According to DFT (PBEsol), the (110) surface of chalcopyrite MgSiAs2 (I-42d) (6.3 Å film) has a ⟨d_NN⟩ of 2.388 Å, a film thickness (nucleus to nucleus) of 4.991 Å and a minimum distance between any two atoms of 2.242 Å.
At the MACE-MPA-0 (machine-learned potential) level, WMo2C3 (tungsten molybdenum carbide) (P-6m2) shows a single-crystal elastic constant C44 of 143.8 GPa and a ν_H of 0.306.
According to r2SCAN+D3(BJ), a (11-20) slab of As2 Ga3 P1 (P3m1) (9.9 Å film) has an EA of 4.23 eV.
According to rev-vdW-DF2, a sheet of Hf2SSe3 (Pm) (2 layers) has a conduction-band effective mass of 0.34 m0.
According to DFT (PBE), Mo replacing Ta (Mo_Ta) in Ti-Ta-Co compound TiTaCo6 (P4/mmm) (1 in 4) has a near-Fermi-level density of states (DOS, window half-width ≈ 0.4 eV) of 1.102 states/eV per atom.
At the MACE-MPA-0 (machine-learned potential) level, a (001) slab of B20 MnGe (4.7 Å film) shows a surface energy γ of 1.12 J/m².
At the DFT (PBEsol) level, a (11-20) slab of wurtzite GaP (P6_3mc) (9.6 Å film) shows a surface energy γ of 0.78 J/m². When GaP (zinc-blende, F-43m) is measured, the surface energy is 1.9 J/m² ((110) face).
According to DFT (PBE), N1 Nb1 O1 (C2/m) has a calculated density of 4.959 g/cm3, a ⟨d_NN⟩ of 1.930 Å, a unit-cell edge length a of 13.14 Å, a lattice constant b of 3.873 Å, a cell length c of 6.796 Å and an angle between the a and c axes of the conventional cell of 107.8 degrees.
At the PET-OMat-S (machine-learned potential) level, Ag substituting for Rh in LiRh2As (Fm-3m) (1 in 16) shows an energy of substitution of 1.77 eV.
According to DFT (PBEsol), a (100) slab of CrMnB8 (chromium manganese boride) (C2/m) (8.1 Å film) has a work function of 5.61 eV.
At the DFT (PBEsol) level, Ga replacing Zn (Ga_Zn) in ScZnAlO4 (scandium zinc aluminum oxide) (R3m) (1 in 4) shows an energy of substitution of 0.88 eV.
According to DFT (LDA), a (10-10) slab of hexagonal diamond Si (P6_3/mmc) (13.3 Å film, hydrogen-capped) has an ionisation energy of 4.47 eV.
At the PET-OMAD-S (machine-learned potential) level, a (10-10) slab of AlN (aluminum nitride) (13.5 Å film) shows a surface energy γ of 2.26 J/m².
At the DFT (r2SCAN) level, neutral antisite Ir on the Si sublattice (Ir_Si) (next to 6 Ir and 3 Ti) in Ge1 Ir3 Si2 Ti3 (P3) (27-atom cell, from the pure elements) (remark: doubtful: it includes the strain energy of another functional's geometry) shows a defect formation energy of 1.64 eV.
At the HSE03 level, a (110) slab of HfZrO4 (hafnium zirconium oxide) (I4_1/a) (7.1 Å film) shows a calculated E_g^dir of 5.002 eV.
At the DFT (PBE) level, a (100) slab of Ge1 O4 Si1 (Pmn2_1) (5.6 Å film) shows a calculated E_gap of 2.71 eV.
According to DFT (r2SCAN), BiSbSe3 (Pnma) (remark: doubtful: it includes the strain energy of another functional's geometry) has an enthalpy of formation of -0.35 eV per atom.
According to DFT (LDA), the (11-20) surface of hexagonal-diamond Ge (P63/mmc) (8.0 Å film, hydrogen-capped) has an ionisation energy of 4.71 eV.
At the DFT (PBE) level, F replacing N (F_N) in C1 N1 Nb1 Ta1 (P3m1) (under -2.4% of biaxial strain in the (0001) plane (on the ordered crystal's own axes), 11.1% F) shows a unit-cell edge length a of 3.189 Å, a cell length c of 6.085 Å, a mean distance between the dopant and its 4 nearest neighbours of 2.426 Å and a relative change in volume per atom of 0.787 %.
At the DFT (PBE) level, a (010) thin film of ScInN2 (scandium indium nitride) (about 9 Å thick, with Al for the outermost Sc) shows an ionisation energy of 4.71 eV.
At the PET-MAD-S 1.6 (machine-learned potential) level, a neutral N vacancy (V_N) (site 3 of 4) in Ti8N5 (titanium nitride) (P-4m2) (26-atom cell, Ti-rich) shows a defect formation energy of 0.37 eV.
At the rev-vdW-DF2 level, Sb substituting for Te (site 3 of 3) in W2SeTe3 (P3m1) (1 in 12) shows a unit-cell edge length a of 3.466 Å, a cell length c of 13.83 Å, a mean distance between the dopant and its 3 nearest neighbours of 2.780 Å and a relative change in volume per atom of -0.709 %.
At the DFT (PBE) level, a (010) slab of HfZrTiN3 (hafnium zirconium titanium nitride) (Imm2) (6.7 Å film) shows a near-Fermi-level density of states (DOS, window half-width ≈ 0.2 eV) of 0.372 states/eV per atom.
According to DFT (PBE), a (11-20) slab of NbMoB4 (niobium molybdenum boride) (P6/mmm) (9.2 Å film) has a calculated E_gap of 0.00 eV.